Within HSE06, BaSCl (C2/m) is found to have a formation enthalpy of -2.1 eV/atom.